With vdW-DF, we obtain for the (110) surface of La2YNi (space group P4mm, tetragonal) (4.9 Å thick film) an E_vac − E_F of 1.88 eV.

Calculations on the (100) surface of TiTa2Nb2 (space group C2/m, monoclinic) (13.4 Å thick film) with HISS (remark: doubtful: it includes the strain energy of another functional's geometry) yield a surface formation energy of 3.04 J m-2.

Calculations on the (11-20) surface of Sc4Ru2PdGa (space group R-3m, rhombohedral) (6.8 Å thick film) with WC (remark: doubtful: it includes the strain energy of another functional's geometry) yield a surface formation energy of 1.75 J m-2.

With DFT-PBEsol, we obtain for the (001) surface of Nb3WMo2 (space group Imma, orthorhombic) (6.8 Å thick film) a calculated energy band gap of 0.00 eV.

With DFT-r2SCAN, we obtain for a neutral Sc vacancy in ScRh3B2 (space group P6/mmm) (36-atom cell, from the pure elements) an energy of formation of 3.69 eV.

With DFT-HSE06, we obtain for the (001) surface of Ti2NbAl9 (space group Immm, orthorhombic) (17.2 Å thick film) an E_vac − E_F of 4.45 eV.

Calculations on a neutral vacant Si site in RhPtSi (space group F-43m, cubic) (48-atom host supercell) with DFT-PBEsol yield an electronic density of states near the Fermi level (within about 0.4 eV) of 0.437 states/eV per atom.

With MACE-MPA-0 (machine-learned potential), we obtain for Sc3Se2S (space group Immm, orthorhombic) a bulk modulus B_0 of 77 GPa.

With HLE16, we obtain for the (100) surface of TlNbOF4 (space group C2, monoclinic) (13.9 Å thick film) an ionisation energy of 9.76 eV.

With r2SCAN+rVV10, we obtain for the (100) surface of Sc2Mn2CSi2 (space group I4/mmm, tetragonal) (9.4 Å thick film) a calculated energy band gap of 0.00 eV.

With vdW-DF3-opt1, we obtain for the (110) surface of Au3Sn2Sb2 (space group C2/m, monoclinic) (4.0 Å thick film) (remark: doubtful: it includes the strain energy of another functional's geometry) a surface formation energy of 0.64 J m-2.

With DFT (LDA), we obtain for the (11-20) surface of TiPo (space group P63/mmc) (3.7 Å film) a surface formation energy of 0.61 J m-2.

With DFT (LDA), we obtain for the (010) surface of Sc6Se2S3 (space group C2/m, monoclinic) (5.5 Å thick film) (remark: doubtful: it includes the strain energy of another functional's geometry) a surface formation energy of 1.34 J m-2.

Calculations on a neutral vacant Pt site (site 1 of 5) in MgHfPt14 (space group P4/mmm, tetragonal) (32-atom host supercell, chemical potentials taken from the elemental phases) with DFT-r2SCAN yield an energy of formation of 0.73 eV.

Calculations on the (10-11) surface of TaCo6Si6 (space group P6/mmm, hexagonal) (10.9 Å thick film) with HISS yield a calculated energy band gap of 0.00 eV.

With DFT-r2SCAN, we obtain for the (11-20) surface of Sc4Zn3Al (space group R-3m, rhombohedral) (11.7 Å thick film) a surface formation energy of 1.46 J m-2.

Calculations on the (10-10) surface of Y3PS2 (space group P-3m1, trigonal) (13.5 Å thick film) with MS-PBEl (remark: doubtful: it includes the strain energy of another functional's geometry) yield a surface formation energy of 1.12 J m-2.

With DFT-PBEsol, we obtain for the (110) surface of Fr2Ni3Te4 (space group Fmmm, orthorhombic) (5.7 Å thick film) a surface formation energy of 0.50 J m-2.

Calculations on a sheet of TlHCl2 (space group P21/m) (1 layer) with r2SCAN+rVV10 (remark: doubtful) yield a lattice parameter b of 4.511 Å.

Calculations on the (110) surface of zinc germanium nitride (space group I-42d, tetragonal) (6.4 Å thick film) with DFT-PBEsol yield an E_vac − E_CBM of 4.46 eV.

Calculations on Cd substituting for In (13-fold site) in In8GaSn6 (space group R-3) (1 in 16) with DFT-r2SCAN (remark: doubtful: it includes the strain energy of another functional's geometry) yield a substitutional energy of 0.21 eV.

With DFT-HSE06, we obtain for a neutral vacant Si site (10-fold site) in Mn6B2Si (space group Immm, orthorhombic) (36-atom host supercell) an electronic density of states near the Fermi level (within about 0.4 eV) of 0.341 states/eV per atom, a degree of spin polarisation around E_F of -28.06 %, a total spin moment per cell of 68.5 μB and a highest spin moment of any atom of 3.207 μB.

With HISS+SOC, we obtain for As incorporated on the Sb sublattice in Ag3SbSe3 (space group R-3, rhombohedral) (1 in every 4 substituted) a calculated largest E_g near the Fermi energy of 1.480 eV and a calculated electronic gap between occupied and empty levels of 1.480 eV.

With DFT-HSE06, we obtain for the (110) surface of Y2CoAg (space group P4/mmm, tetragonal) (9.5 Å thick film) a degree of spin polarisation around E_F of 13.91 % and a highest spin moment of any atom of 1.722 μB.